Q: What does rev-vdW-DF2 give for Y<sub>4</sub>Si<sub>3</sub>Ge [Cm] (remark: doubtful: it includes the strain energy of another functional's geometry)?
A: The mixing enthalpy with respect to Cmcm YSi and Cmcm YGe is 5.556 meV/atom.